First-principles data

Crystal	Symmetry	Method	Remark	Computed band gap [eV]
monoclinic Cs4UGe8O20	P21/c, #14	HSE06	-	2.40
MgCo2	P63/mmc	HSE06	-	0.00
monoclinic Sn6TeSe5	C2/m, #12	HSE06	-	0.00
Zn3Sb2	C2/m	HSE06	-	0.00
monoclinic C4H6N11NaO2	C2/c, #15	r2SCAN+rVV10	-	3.27
KCu2MnCl8	P-1	HSE06	-	1.62
tetragonal YTaPt6	P4/mmm, #123	r²SCAN	-	0.00
triclinic C15H19NO3S	P-1, #2	HSE06	-	4.76
Y3Pd12In	P4/mmm	r²SCAN	-	0.00
tetragonal CaTaPd6	P4/mmm, #123	r²SCAN	-	0.00
Ba3WO6	Fm-3m	GW (G0W0@r2SCAN)	-	4.48
monoclinic La2TcO6	P21/c, #14	HSE06	-	1.36
monoclinic RbAg(NO3)2	P21/c, #14	HSE06	-	4.33
MgZnMnSiO6	Cmce	HSE06	-	3.13
LuScO2I2	C2/m	HSE06	-	3.47
LiBe2PH2	P21/m	HSE06	-	3.81
Ag3Au4Ga	I4/mmm	r²SCAN	-	0.00
Sr3Bi2O	Pbam	HSE06	-	0.16
orthorhombic CsMg2P3O10	Pbcn, #60	HSE06	-	6.85
monoclinic KScGeTe3	P21/m, #11	HSE06	-	1.19
rhombohedral ZnNiTi(PO4)3	R3c, #161	r2SCAN+U	-	0.00
orthorhombic CsEuZnO3	Cmcm, #63	HSE06	-	3.24
trigonal PrNdO2(CN2)	P3m1, #156	HSE06	4f levels left out	4.95
tetragonal Y2Ir5AlB2	P4/mbm, #127	r²SCAN	-	0.00